r2SCAN+D3(BJ)-ATM gives LaYPd2In4 (010) [Amm2, #38] (9.1 Å slab) (remark: doubtful: it includes the strain energy of another functional's geometry) a specific surface energy of 1.24 J m⁻².

PBEsol predicts that the Sb_Mn defect in MnIn2GeO6 [R3, #146] (1 of 4 replaced) has a substitutional energy of 2.29 eV.

r2SCAN+rVV10 predicts that Ca2AgCu2 [C2/c, #15] has a ΔHf of -0.13 eV per atom.

PET-MAD-S 1.6 (machine-learned potential) gives the neutral Sc_Mg defect (next to 10 Mg and 2 Sc) in Mg7Sc [I4/mmm, #139] (72-atom supercell, Mg-rich conditions) an E_f of 0.19 eV.

HISS+SOC gives a freestanding sheet of Ta3TeI7 [P63mc, #186] (2 monolayers) (remark: doubtful) an ionization energy of 5.80 eV.

HSE06 predicts that a neutral Ga vacancy (next to 2 P and 2 Sb) in Ga3Al4P3Sb4 [Cm] (42-atom cell, from the pure elements) (remark: doubtful: it includes the strain energy of another functional's geometry) has an E_f of 3.19 eV.

PBEsol gives Al substituting for Sn in Cd2SnO4 [Pbam] (1 in 4) a total magnetic moment per cell of 0.999 μ_B and a maximum local spin moment of 0.143 μ_B.

LDA predicts that a neutral Hg-on-Se antisite in HgZnSe2 [P-4m2] (32-atom cell, from the pure elements) (remark: doubtful: it includes the strain energy of another functional's geometry) has an E_f of 2.77 eV.

PET-OMat-S (machine-learned potential) gives Re substituting for Y in Y2BiO2 [I4/mmm] (1 in 10) a substitutional energy of 8.31 eV.

PBEsol predicts that the (110) surface of Mo4Cr5 [I4/mmm] (12.6 Å film) has a DOS within ~0.2 eV of EF of 0.899 states/eV per atom.

r2SCAN+SOC predicts that ZrPdAg (110) [I4mm, #107] (7.4 Å slab) has a DOS within ~0.2 eV of EF of 0.651 states/eV per atom.

SG4 predicts that CoNiAs (10-10) [P-62m, #189] (15.6 Å slab) has a DOS within ~0.2 eV of EF of 0.871 states/eV per atom.

r2SCAN predicts that lithium aluminum disulfide [I-42d, #122] has an average volume per atom of 19.7 Å^3/atom.

DD-r2SCANH gives the Cd_Si defect in magnesium orthosilicate [Fd-3m, #227] (x_Cd = 25%) a total magnetic moment per cell of 2 μ_B and a maximum local spin moment of 0.431 μ_B.

PBEsol gives the neutral v_La defect in LaRhSb2 [C2/m, #12] (32-atom cell, μi = μi(pure element)) an E_f of 3.68 eV.

r2SCAN gives BaMg5Au2 (010) [Immm, #71] (12.4 Å slab) a workfunction of 3.13 eV.

LDA gives HfVMn4 [F-43m, #216] a DOS within ~0.4 eV of EF of 1.512 states/eV per atom, a spin polarization near EF of 2.09 % and a maximum local spin moment of 0.170 μ_B.

LDA gives the (0001) surface of Ca2Pd6Sn [P-3m1] (17.9 Å film) a DOS within ~0.2 eV of EF of 0.364 states/eV per atom.

PBEsol gives AgCu2Al [P4mm] a ΔHf of -0.08 eV per atom.

r2SCAN predicts that the Ga_Nb defect in fergusonite lanthanum niobate [C2/c, #15] (1 of 4 replaced) has a lattice constant a of 7.801 angstrom, a b lattice parameter of 11.57 angstrom, a cell parameter along the c axis of 5.503 angstrom, a doped-site bond distance d_avg, averaged over the 4 nearest neighbours of 1.865 angstrom and a relative variation of the volume per atom of 0.042 %.

rev-vdW-DF2 gives ZrNb2WS8 [Pmm2, #25] an average volume per atom of 19.7 Å^3/atom.

OFR2 gives the Pb_Cu defect in BeCu2SiS4 [I-42m, #121] (1 of 10 replaced) (remark: doubtful) a total magnetic moment per cell of 0.238 μ_B and a maximum local spin moment of 0.023 μ_B.

r2SCAN gives the Co_Fe defect in Hf2Fe2Zn [P4/mbm, #127] (1 of 12 replaced) (remark: doubtful) a total magnetic moment per cell of 16.45 μ_B.

LDA predicts that CaN6 [Fddd, #70] (remark: doubtful: it includes the strain energy of another functional's geometry) has a ΔHf of -0.48 eV per atom. In the lab, it shows a formation enthalpy of 3.5 kcal/mol (298 K).

optPBE-vdW predicts that the Cd_Au defect in L11-ordered AuCu (1 of 16 replaced) has a DOS within ~0.4 eV of EF of 0.310 states/eV per atom.

PBEsol predicts that Al5GaNP3As2 [Pm] has a ΔE_mix vs. Pm Ga6NP3As2 and Pm Al6NP3As2 of 15.78 meV/atom.

r2SCAN gives Hf5ScAu8 [Amm2, #38] a ΔE_mix vs. I4/mmm Sc3Au4 and I4/mmm Hf3Au4 of 29.00 meV/atom.

PBEsol predicts that the Cu_Pd defect in IrRh6Pd [P4/mmm, #123] (1 of 4 replaced) has a DOS within ~0.4 eV of EF of 1.265 states/eV per atom.

HSE06 predicts that the Sn_As defect (site 4 of 4) in In2Ga3AlAs6 [Pmm2, #25] (1 of 12 replaced) has a calculated electronic gap between occupied and empty levels of 0.000 eV.

PBEsol gives the Cl_P defect in Ti5SbP2 [I4/mcm, #140] (x_Cl = 25%) a DOS within ~0.4 eV of EF of 0.582 states/eV per atom.

r2SCAN gives the P_O defect in spinel GeCu2O4 (1 of 16 replaced) a substitutional energy of 4.25 eV.

r2SCAN+D3(BJ) predicts that Pd5SnTe2 [I4/mmm] has a DOS within ~0.2 eV of EF of 0.358 states/eV per atom.